DFT results

crystal; space group; case; functional; remark; surface formation energy [J/m²]
GaAl₃N₄ (102) surface; No. 121; -; DFT (r2SCAN); -; 2.40
Fe₂Ga (210) surface; No. 62; -; DFT (r2SCAN); -; 1.77
MgBeTe₂ (010) surface; No. 33; -; DFT (r2SCAN); -; 0.33
Cd14TiTe16; P-42m; (104) surface; r2SCAN+rVV10; may be polar; 0.42
Hf₃Ru₂Pb₂ (001) surface; No. 139; -; DFT (r2SCAN); -; 0.16
Ca₂Pb₂MgSnTe₆ (111) surface; No. 12; -; r2SCAN+rVV10; -; 0.46
PrScS₃ (101) surface; No. 62; -; DFT (r2SCAN); -; 0.77
Cd₈Sb₂Te₅ (001) surface; No. 15; -; r2SCAN+rVV10; perhaps lowered by a distortion; 0.45
Pb2(BF4)F3; P-1; (011) surface; r2SCAN+rVV10; -; 0.33
Ti₃TaN₂ (112) surface; No. 63; -; DFT (r2SCAN); -; 2.66
HfNb₅C₆ (131) surface; No. 12; -; DFT (r2SCAN); -; 1.63
YIn₂(PO₄)₃ (100) surface; No. 74; -; DFT (r2SCAN); -; 0.66
ThTiN₂ (103) surface; No. 59; -; DFT (r2SCAN); -; 1.50
Ga₅Al₃GeO₁₄ (201̄) surface; No. 8; -; DFT (r2SCAN); -; 1.24
Ni₃Si (202̄1) surface; No. 194; spin-restricted; DFT (r2SCAN); -; 2.25
Pb₂Ta₂O₇ (041) surface; No. 36; -; r2SCAN+rVV10; -; 0.87
K₂Sc₆Se₆S₃ (21̄1̄2) surface; No. 162; -; DFT (r2SCAN); -; 0.41
InGa₃As₄ (100) surface; No. 215; -; r2SCAN+rVV10; -; 0.97
Ga₂ZrSn₄O₁₃ (100) surface; No. 10; -; DFT (r2SCAN); -; 1.22
CsTh₂Te₃ (001) surface; No. 123; -; DFT (r2SCAN); -; 0.27
PbCdO₃·H₂O (100) surface; No. 38; -; DFT (r2SCAN); -; 0.72
GdCuHg₇Zn₇Se₈S₈ (101) surface; No. 8; -; r2SCAN+rVV10; -; 0.50
Ca₂CdO₃ (001) surface; No. 63; -; DFT (r2SCAN); -; 0.67
Ca3V2O8; C2/m; (20-1) surface; DFT (r2SCAN); -; 0.70